Computed values

crystal	symmetry	case	method	remark	surface formation energy [J/m2]
ZnSi2PN5	P2_1	(10-1) face	r²SCAN	-	1.3
Pb2SnGeTe4	Cm	(010) face	r²SCAN	-	0.3
Sc4SiTe3	P2/c	(10-1) face	r²SCAN	-	0.5
TiBi4	P4/mcc	(210) face	r2SCAN+rVV10	perhaps lowered by a distortion	0.4
PdZn3	I4/mmm	(112) surface	r²SCAN	-	1.1
Fe9AsTe7	P4mm	(110) face	r²SCAN	-	0.8
SrMo5O8	P21/c	(001) surface	r²SCAN	-	1.1
Ca3La6BiP2S6	R-3	(2-1-16) face	r²SCAN	-	0.6
CoCrB2O6	C2/c	(001) face	r2SCAN+U	-	1.1
NaZrSe2	R-3m	(10-14) face	r²SCAN	-	0.3
BAs3O6	P2_1	(011) face	r²SCAN	perhaps lowered by a distortion	0.3
GeSiB38As38	P3	(10-10) face	r²SCAN	may be polar	1.8
nitrogen trifluoride (NF3)	R3m	(10-10) face	r2SCAN+rVV10	-	0.1
Ga2SnBi2	I4/mmm	(101) face	r2SCAN+rVV10	perhaps lowered by a distortion	0.5
holmium dodecaboride (HoB12)	Fm-3m	(211) face	r²SCAN	-	3.0
HfCuSi	I4/mmm	(001) face	r²SCAN	-	2.0
PtGeO4	Cmmm	(110) face	r²SCAN	-	1.7
Ba4Pd6Sb17	I-43m	(110) face	r²SCAN	perhaps lowered by a distortion	0.1
Cu2HgTiSe4	P-42m	(112) face	r²SCAN	may be polar	0.5
Hf2Zr2CN3	R-3m	(01-15) surface	r²SCAN	-	2.0
TlBi3Te2I6	C2	(001) surface	r2SCAN+rVV10	-	0.2
MgGeTe2	R-3m	(10-17) face	r2SCAN+rVV10	-	0.4
BiMg2AlTe2	P3m1	(10-10) face	r2SCAN+rVV10	-	0.6
YPb3	Pm-3m	(331) surface	r²SCAN	-	0.5